crystal; space group; system; experimental value; method; surface energy per unit area [J/m²]
ZnTe; F-43m; (2 1 1) face; ZnTe (F-43m): surface energy = 0.56 J/m² ((110) face, fracture energy, fracture experiments); r2SCAN+rVV10; 0.6